DFT results

[r2SCAN with semicore states] a-InGaZnO4, In atom (bonded to 5 O at 2.06 to 2.28 Å), defect-free, quenched sample 2 (remark: such values missed their lab check, which had only other elements; a learned potential made the glass; the sign means little, as η is near 1): quadrupole coupling C_Q of ¹¹⁵In = 205 MHz